With r²SCAN, we obtain for a Ga atom (bonded to 4 O; 3.15 Å from the defect) at interstitial H (charge +1; as a hydroxyl; nearest metals Ga at 2.4 Å, Ga at 2.5 Å, Zn at 2.9 Å, Zn at 3.1 Å and Ga at 3.2 Å) in low-density a-InGaZnO₄ (ρ = 5.24 g/cm³) (remark: such values missed their lab check; a learned potential made the glass) a ⁷¹Ga QCC (C_Q) of 9.6 MHz and an electric field gradient asymmetry parameter of 0.67.
Calculations on a Ga atom (bonded to 4 O at 1.80 to 1.92 Å) in amorphous multicomponent oxide with In, Ga and Zn cations in a mole ratio of 1:3:2 (quenched structure 2, no defects) with LAK on r2SCAN geometries (remark: such values missed their lab check; a learned potential made the glass) yield a ⁷¹Ga QCC (C_Q) of -19.7 MHz.
With r²SCAN, we obtain for a Ga atom (bonded to 5 O; to 4 O without the defect; 3.47 Å from the defect) at an O vacancy (charge +2; the missing O was bonded to 3 Ga; nearest metals Ga at 2.4 Å, Ga at 2.5 Å, Ga at 2.6 Å, Ga at 3.5 Å and Ga at 3.5 Å) in non-crystalline Ga₂O₃ (remark: such values missed their lab check; a learned potential made the glass; includes a lasting rearrangement of the glass) a ⁷¹Ga QCC (C_Q) of -35.7 MHz and an electric field gradient asymmetry parameter of 0.36.
Calculations on a Ga atom (bonded to 4 O; 3.28 Å from the defect) at an O vacancy (charge 0; the missing O was bonded to 3 Ga; nearest metals Ga at 1.6 Å, Ga at 1.6 Å, Ga at 2.3 Å, Ga at 3.3 Å and Ga at 3.7 Å) in amorphous Ga-Zn oxide (Ga:Zn = 5:1) with r²SCAN (remark: such values missed their lab check; a learned potential made the glass) yield a ⁷¹Ga QCC (C_Q) of 22.2 MHz and an electric field gradient asymmetry parameter of 0.31.